Calculated properties

At the r2SCAN level, H interstitial near the SiO2–Si(110) interface (0.3 Å into the Si from interface 1, bonded to 1 Si at charge +1 and to 1 Si at charge -1, E_F at the Si VBM, vs. H2 molecules) (remark: one site in one model; not checked against measurements) shows a defect formation energy E_f for q = +1 of 0.41 eV and a defect formation energy E_f for q = -1 of 1.74 eV.
At the r²SCAN+rVV10 level, an N atom (in C2H6N; bonded to 2 C, and to 2 W of the surface; one of 2 alike) of the adsorbed product of the step Ti(NMe2)3* → Ti(NMe2)2* + NMe2* (earlier: Ti(NMe2)4 dissociates at its bond to NMe2) on clean W(110) surface (surface coverage 0.88 nm⁻²) (remark: the product may have lower forms) shows a N–C bond length of 1.47 Å, a minimum adsorbate–substrate bond length d(N–W) of 2.18 Å, a maximum N–W bond distance to the substrate of 2.23 Å and a height above the topmost non-hydrogen atom of the adsorbate-free surface of 1.8 Å.
According to HSE06 on r²SCAN geometries, hexagonal InN (P63mc) in which C substitutes for 2.78% of the In (dopant concentration 8.9×10²⁰ cm⁻³) (neutral dopants in periodic images, cell of undoped host at r2SCAN, C_s, no SOC) (remark: not checked against measurements) has a doping-induced shift of the lowest sublevel of the split valence band edge of -0.144 eV, a Bloch spectral weight of the lowest level of the split VBM of 23 %, a doping shift ΔE_v of the second-lowest-energy component of the split VB edge of -0.056 eV, a spectral weight of the second-lowest VBM-derived level of 7 %, a shift on doping of the third-lowest level of the split valence band edge of 0.015 eV and a spectral weight of the third-lowest VBM-derived level of 42 %.
According to PBEsol, ZrO2 (orthorhombic, Pca21, polar) with 1.56% of the anions replaced by N and 1.56% by F (stress-free conditions, Zr32O62NF computational cell, 32 formula units reversing polarization by the lowest-barrier unconstrained path located) (remark: not checked against measurements; its saddle is one of uniform reversal) has a transition-state energy for polarization switching, relative to the initial polar state of 40.5 meV per formula unit.
According to PBEsol + non-self-consistent spin-orbit coupling on rescaled r²SCAN geometries, a freestanding (001) thin film (t = 1.14 nm) of tantalum phosphide (TaP) [No. 109] (8 atomic layers thick, inequivalent surfaces, Ta-terminated top covered by an ordered fluorine overlayer at 9 atoms nm⁻², T = 300 K, current ∥ the more conductive in-plane ⟨100⟩ axis) (remark: not checked against measurements) has a width-normalized ballistic conductance at ΔE_F = -0.2 eV of 8.72 G₀/nm, a width-normalized ballistic conductance at ΔE_F = -0.1 eV of 8.24 G₀/nm, a width-normalized ballistic conductance at ΔE_F = +0.1 eV of 5.93 G₀/nm and a width-normalized ballistic conductance at ΔE_F = +0.2 eV of 4.22 G₀/nm.
At the PBEsol level, Pd_i in cubic boron nitride (at the global minimum of its migration energy profile) (remark: not checked against measurements) shows a V_rel (q = 0) of 22.1 Å³.
According to r²SCAN ΔSCF, an O atom (neighbours Zn at 1.94 Å (which has 3 O), Zn at 2.01 Å (4 O), Zn at 2.02 Å (4 O), Zn at 2.15 Å (4 O); 1.52 Å from the defect) at an O vacancy (charge +2; the missing O was bonded to 4 Zn; nearest metals Zn at 1.8 Å, Zn at 1.9 Å, Zn at 2.0 Å, Zn at 2.1 Å and Zn at 3.0 Å) in a-InZnO (In:Zn = 1:3) (remark: not checked against measurements; a learned potential made the glass; without the cell's charged background, about 0.2 eV higher per unit of positive charge) has an O 1s chemical shift in binding energy, referenced to the average of all O sites in the defect-free film of 0.56 eV.
According to r²SCAN+rVV10, the reaction Ga(C2H5)3(g) + H* → Ga(C2H5)2* + C2H6(g) (exchange with a surface group; the molecule's C atom bonds to the surface group's H atom, and the rest of the molecule stays on the surface) at a surface Al atom on H-terminated AlN(0001) (3/4 ML H, 1.00 nm² supercell) (remark: not checked against measurements; other bonds change too) has a reaction energy with both reactants and products at infinite separation of -2.51 eV, an E_rxn with the gaseous product still adsorbed, relative to the separated reactants of -3.14 eV and a product desorption energy of 0.64 eV.
According to rev-vdW-DF2, Al(CH3)2Cl* on Al-terminated D0₂₃ (tI16) ZrAl3(110) (remark: some starts fell apart, so it may be short-lived) has an adsorption-induced change in zero-point energy of 0.01 eV, an adsorbate net charge from Bader charge analysis of -1.05 e, an adsorbate-induced work function change, one adsorbate per 1.47 nm² of 0.06 eV and an ω_max of the adsorbate (harmonic) of 3008 cm^-1.
At the HSE06 on r²SCAN geometries level, an O atom (bonded to 1 In, 2 Ga and 1 Zn; 3.78 Å from the defect) at an O vacancy (charge +2; the missing O was bonded to 2 In, 1 Ga and 1 Zn; nearest metals Ga at 2.1 Å, Zn at 2.4 Å, In at 2.4 Å, In at 2.7 Å and Ga at 3.0 Å) in amorphous InGaZnO_x (In/Ga/Zn molar ratio 2/1/2) (remark: such values missed their lab check; a learned potential made the glass; includes a lasting rearrangement of the glass) shows a ¹⁷O NMR quadrupolar coupling parameter C_Q of -3.39 MHz.
According to HSE06 ΔSCF on r²SCAN+rVV10 geometries, a surface In atom (bonded to 5 O, and to Cl of the adsorbate; 1.3 Å below the adsorbate-free surface's top heavy atom) beside reacted TaCl5 (split into Cl4Ta (on In and O) and Cl (on In)) on C-type (bixbyite) In2O3(111) without adsorbates (surface coverage 0.56 nm⁻²) (remark: its lab check passed, but had no case like this; other products may be lower) has an In 3d5/2 relative binding energy (substrate line set to zero) of 0.53 eV.
At the binary-encounter-Bethe (BEB) theory on G0W0 levels//ωB97X-D3(BJ) level, gaseous Ni(CO)2(CNMe) (name: dicarbonyl(methyl isocyanide)nickel) (remark: not checked against measurements) shows a total electron ionization cross section at 8 eV of 0.153 Å², a total electron ionization cross section at 10 eV of 0.808 Å², a total electron ionization cross section at 12 eV of 1.42 Å², a total electron ionization cross section at 15 eV of 2.52 Å², a total electron ionization cross section at 20 eV of 5.57 Å² and a total electron ionization cross section at 30 eV of 10.6 Å².
According to HISS + transition-state theory with r²SCAN prefactors, low-density amorphous InGaZnO4 (mass density 4.75 g/cm³) containing an H_i defect (number of atoms: 168, sample index: 4) (remark: a learned potential made the glass; the activation energy is too high, to judge by measurements) has a lg(D / cm² s⁻¹) at 100 °C, Fermi level at E_C, with trapping at charge -1 of -17.2, a lg(D / cm² s⁻¹) at 200 °C, Fermi level at E_C, with trapping at charge -1 of -14.0, a lg(D / cm² s⁻¹) at 300 °C, Fermi level at E_C, with trapping at charge -1 of -11.9 and a lg(D / cm² s⁻¹) at 400 °C, Fermi level at E_C, with trapping at charge -1 of -10.5.
At the HSE06 level, O_i near the SiO2/4H-SiC interface, polar (0001) and (000-1) faces (0.3 Å deep on the 4H-SiC side of interface 1, Si-face 4H-SiC(0001)/SiO2, 1 C + 1 Si bonds at q = 0, 4 Si bonds at q = -2) (remark: one site in one model; one charge is only metastable; its depth differs with its charge; this method missed its lab check; includes rebonding) shows a mass-weighted distortion ΔQ (0/-1) of 17.4 amu^½ Å.
At the r2SCAN level, a free-standing [001] nanowire (d = 0.43 nm) of titanium disilicide (TiSi2) [No. 70] (axes chosen so that a < b < c, 9-atom Ti3Si6 repeat unit, axial transport at 300 K) (remark: not checked against measurements; partly reconstructed from the ideal cut; magnetic here, unlike the bulk, perhaps spuriously; another spin state competes) shows a ballistic conductance at E − E_F = -0.2 eV of 0.481 G₀, a ballistic conductance at E − E_F = -0.1 eV of 0.177 G₀, a ballistic conductance at E − E_F = +0.1 eV of 0.0816 G₀ and a ballistic conductance at E − E_F = +0.2 eV of 0.468 G₀.
According to r2SCAN, an O atom (bonded to 2 In and 2 Zn; 3.61 Å from the defect) at interstitial H (charge +1; as a hydroxyl; nearest metals Zn at 2.4 Å, Ga at 2.5 Å, In at 2.7 Å, In at 2.7 Å and In at 3.0 Å) in amorphous InGaZnO_x (In/Ga/Zn molar ratio 5/1/6) (remark: such values missed their lab check; a learned potential made the glass; includes a lasting rearrangement of the glass; the sign means little, as η is near 1) has a ¹⁷O NMR quadrupolar coupling parameter C_Q of -1.21 MHz and an electric field gradient asymmetry parameter of 0.96.
At the HSE06 level, Fe on Ga's site next to interstitial H in β-Ga2O3 [C2/m] (charge 0, spin 2, on the Ga site with 6 O at a mean 2.00 Å, about C1 symmetry, nucleus: O with 3 Ga at 1.84 to 2.03 Å and 1 Fe at 2.17 Å, 2.17 Å from the atom with the most spin) shows an oxygen-17 hyperfine interaction tensor eigenvalue closest to zero of -8.11 MHz, a principal component of A(¹⁷O) with the second-largest magnitude of -8.70 MHz, a principal component of A(¹⁷O) with the largest absolute value of -14.6 MHz and a core contribution to the ¹⁷O Fermi contact term of 1.07 MHz.
At the rev-vdW-DF2 level, the splitting of surface-bound SiI3 into surface-bound SiI2 and one iodine adatom on the molybdenum/silicon-terminated (110) face of tetragonal MoSi2 shows a Si-I bond length in the transition state (breaking bond) of 2.93 Å, an imaginary frequency of the transition state (magnitude, rigid slab) of 71 cm^-1, a net charge on the adsorbate at the saddle point (Bader partitioning) of -0.58 e and a zero-point vibrational energy correction to the forward reaction barrier of -0.02 eV.
According to r²SCAN molecular dynamics, the recoil ejection of TiO from the surface of initially bare TiN(100), then modified (N replaced by O: 11.2 per nm²) (kick along the outward normal to the group TiO as a whole with ligands that it shared with its neighbours, which has 4 Ti-O and 3 O-Ti bonds to the surface and whose Ti lies 0.88 Å below the highest atom, 0.71 nm² cell at 0 K, one trajectory after a recoil of 7.328 eV) has a ΔE_pot at 175.71 fs of 5.98 eV and a ΔE_pot at 178.51 fs of 6.04 eV.
At the r²SCAN+rVV10 level, a surface O atom (bonded to 2 Al, and to Ti of the adsorbate; level with the adsorbate-free surface's top heavy atom; one of 2 alike) beside the adsorbed product of the step O-H* + O-TiCl3* → (O)2TiCl2* + HCl (earlier: TiCl4 binds at O-H and loses Cl as HCl) on hydroxylated α-Al2O3(0001) (15.3 bridging OH/nm²) (surface coverage 0.73 nm⁻²) (remark: the product may have lower forms) shows a shortest O–Al bond length of 1.86 Å, a largest bond length d(O–Al) of 1.96 Å and an O(surface)-Ti(adsorbate) bond distance of 1.78 Å.
At the HSE06 level, Nb on Sn's site next to Zn on Sn's site in rutile SnO2 [P42/mnm] (charge +1, spin 1, about C1 symmetry, nucleus: O with 2 Sn at 2.15 to 2.17 Å and 1 Zn at 2.32 Å, with the most spin) shows a p contribution to the site's PAW-sphere spin magnetisation of 0.734 electrons.
At the r²SCAN with semicore states level, an O atom (bonded to 2 In and 2 Ga at 1.95 to 2.25 Å) in a-InGaO (In:Ga = 1:2) (melt-quench model no. 6, without defects) (remark: such values missed their lab check; a learned potential made the glass) shows a ¹⁷O NMR quadrupolar coupling parameter C_Q of 2.63 MHz.
At the ωB97M-V/SMD//B3LYP-D4 level, B–O bond cleavage in BF2-OSi(OH)3 (a borosilicate glass cluster model) by H2PO4⁻ in aqueous solution (microsolvated by 3 extra waters, 1 mol/L etchant, associative route) (remark: this method missed its lab check) shows an electronic energy change on forming the reactant complex from the isolated reactants of -65.6 kJ mol⁻¹, a ΔE_elec of the intermediate (adduct) vs. separated reactants of -132.7 kJ mol⁻¹ and an electronic energy of the post-reaction complex with respect to the separated reactants of -129.0 kJ mol⁻¹.
At the r²SCAN+rVV10 with HSE06 band edges level, a vanadium atom occupying a zinc lattice site in zinc telluride (ZnTe) (at the chemical-potential limit giving the lowest formation energy, Δμ(V) = -0.91 eV, Δμ(Zn) = -0.69 eV (elemental references)) (remark: the defect may not keep this charge in a larger cell; not checked against measurements) shows a defect formation energy ΔH_D,q (q = -2, E_F = E_V) of 6.26 eV.
At the r2SCAN level, the Cl_O–Ta_Zr center in m-zirconium dioxide (O site (3 × Zr, 2.05–2.16 Å), q = -2) (remark: such values missed their lab check, which had only other elements) shows a defect-induced change in the 3d binding energy of one zirconium atom 2.9 Å from the center of the defect (initial-state model, relative to the perfect crystal) of -0.35 eV, a Zr 3d binding energy shift from the defect-free crystal in the initial-state approximation, for one atom 3.6 Å from the defect centre (lower value of 2 site types at this distance) of -1.82 eV, an initial-state ΔE_B(Zr 3d) w.r.t. perfect crystal (one atom at r = 3.6 Å from defect center, higher-valued of 2 site types at this r) of -0.07 eV, a defect-induced change in the 3d binding energy of one zirconium atom 4.0 Å from the center of the defect (initial-state model, relative to the perfect crystal) of -0.88 eV and a defect-induced change in the 3d binding energy of one zirconium atom 4.1 Å from the center of the defect (initial-state model, relative to the perfect crystal) of -1.13 eV.
At the binary-encounter-Bethe (BEB) theory on G0W0 levels//ωB97X-D3(BJ) level, gaseous Mg(NMe2) (name: (dimethylamido)magnesium) (remark: not checked against measurements) shows a position of the maximum in the electron ionisation cross-section of 62 eV.
At the scalar-relativistic ωB97M-V level, an isolated pair of neutral La and Re atoms (lowest electronic state found, spin-unrestricted) (remark: unlike r2SCAN's) shows a net number of unpaired electrons at 0.7 Å of 6, a net number of unpaired electrons at 0.8 Å of 2 and a net number of unpaired electrons at 1.8 Å of 0.00.
According to r2SCAN, Pd_i in alpha-quartz germania [No. 152] has a nearest-neighbour Pd–O distance, charge state +3 of 1.95 Å, a nearest-neighbour Pd–O distance, charge state +1 of 2.09 Å, a nearest-neighbour Pd–O distance, charge state 0 of 2.04 Å, a nearest-neighbour Pd–O distance, charge state -1 of 2.10 Å and a nearest-neighbour Pd–O distance, charge state -2 of 2.24 Å.
At the finite-field PBEsol level, those unreacted Si-H bonds that were held in place (14 per cell) around the step H* + H* → H2(g) (with both atoms from the first of two neighbouring top atoms that aren't dimerised (SiH-H and SiH-H); each site atom also has an outer H) on Si(001)-2x1 with a chemisorbed H layer (2.4 nm² surface cell) (remark: not checked against measurements; the product may have lower forms; each bond is taken as a local mode) shows a total IR intensity of their stretching modes after the reaction step (electric field normal to the surface) of 178 km/mol.
According to RPBE//r²SCAN+rVV10, the removal of one surface atom as Cu(g) on clean Cu(100) surface after uptake of 3.9 F atoms/nm² (1.01 nm² supercell) (remark: not checked against measurements; an upper bound) has a removal energy of the most easily removed site found, with surface species providing any ligands of 2.99 eV.
At the r²SCAN+rVV10//rev-vdW-DF2 level, the reaction RuCl2(CO)3* → RuCl2(CO)2* + CO* on Ru/Si-terminated CsCl-type RuSi(110) precovered with 5.1 Cl per nm² (0.97 nm² cell) (remark: the same calculation in rev-vdW-DF2 missed its lab check on clean surfaces' barriers; the surface itself rearranges; an adsorbed state may be short-lived; the saddle has no imaginary mode on a rigid slab; the layer rearranges into a higher form than its reference, and a lower one may exist) shows a forward activation barrier from the adsorbed reactant of 0.64 eV.
At the ωB97X-D3(BJ) level, the product complex of the gas-phase protolysis Sc(Me-amd)Cp2 + CH3OH → Sc(CH3O)Cp2 + HMe-amd (singlet; HMe-amd: N,N'-dimethylacetamidine, Me-amd: N,N'-dimethylacetamidinate) shows a S − S(separated reactants) at 298 K and 1 bar of -184.0 J/(mol K) and a net charge of the first reactant fragment from Hirshfeld population analysis of 0.16 e.